Calculated properties

Crystal & System & Theory & Remark & ΔE_overall per atom removed [eV] \\
\hline
(011̄2) face of α-AlF₃ after addition of one AlF₃ formula unit & reaction Al* + 3 F* + 2 H(Me2amd)(g) → AlF(Me2amd)2(g) + 2 HF(g) (Me2amd = N,N'-dimethylacetamidinate) at the added Al atom (originally bonded to 5 F), 1.92 nm² cell & r2SCAN+rVV10 & this method missed its lab check on which materials etch & 3.71 \\